formula & system & method & average interatomic distance in the bonds that stretch [Å] \\
\hline
hydroxylated (101) face of α-cristobalite SiO$_{2}$ with 4.9 OH nm⁻² present as single silanols & band of the O-H stretch of weakly hydrogen-bonded OH bonded to Si (one mode per cell) at the reacting site before the step Al-O-H* + Hf(NMe2)4 → Al-O-Hf(NMe2)3* + HNMe2 (earlier: AlMe3 monomer binds at O-H and loses Me as CH4, then H2O replaces the grafted group's Me with OH, releasing CH4 (twice)), 1.6 nm² cell & rev-vdW-DF2 & 0.974 \\